| formula | case | theory | remark | result |
|---|---|---|---|---|
| a-InGaZnO4 cooled at a rate of 270 × 10¹² K/s | O atom (bonded to 1 In, 1 Ga and 2 Zn; 3.69 Å from the defect) at an O vacancy holding one H (charge +1; as H on metal; the missing O was bonded to 2 In and 2 Ga; nearest metals Ga at 1.8 Å, In at 2.1 Å, Ga at 2.3 Å, In at 2.5 Å and In at 3.6 Å) | DFT (r2SCAN) | such values missed their lab check; a learned potential made the glass | ¹⁷O C_Q 2.67 MHz; quadrupolar asymmetry parameter ηQ 0.53 |
| amorphous ternary oxide containing gallium and zinc in a mole ratio of 1 to 5 | O atom (bonded to 1 Ga and 2 Zn; 2.60 Å from the defect) at an O vacancy holding two H (charge +2; as one H on metal and a hydroxyl; the missing O was bonded to 4 Zn; nearest metals Zn at 2.1 Å, Zn at 2.2 Å, Zn at 2.3 Å, Zn at 2.8 Å and Zn at 3.7 Å) | LAK on r2SCAN geometries | such values missed their lab check; a learned potential made the glass | ¹⁷O C_Q 3.99 MHz |
| amorphous indium gallium zinc oxide with an atomic ratio of In:Ga:Zn = 1:3:2 | O atom (bonded to 1 In, 1 Ga and 1 Zn; 2.75 Å from the defect) at interstitial H (charge -1; as a hydroxyl; nearest metals Zn at 2.2 Å, Ga at 2.5 Å, Ga at 2.7 Å, In at 2.8 Å and Ga at 3.0 Å) | LAK on r2SCAN geometries | such values missed their lab check; a learned potential made the glass; it may ionize in a larger cell; metals trap two of the electrons, and in HSE06 such forms are almost never as stable as charge +1; includes a lasting rearrangement of the glass | ¹⁷O C_Q 4.52 MHz |
| amorphous indium gallium zinc oxide with an atomic ratio of In:Ga:Zn = 2:3:1 | O atom (bonded to 3 In; 3.07 Å from the defect) at an O vacancy holding one H (charge -1; as H on metal; the missing O was bonded to 1 In and 2 Ga; nearest metals Ga at 1.6 Å, Ga at 2.2 Å, In at 2.5 Å, Ga at 2.7 Å and Ga at 3.5 Å) | HSE06 on r2SCAN geometries | such values missed their lab check; a learned potential made the glass; it may ionize in a larger cell; metals trap two of the electrons, and in HSE06 such forms are almost never as stable as charge +1 | ¹⁷O C_Q 3.13 MHz |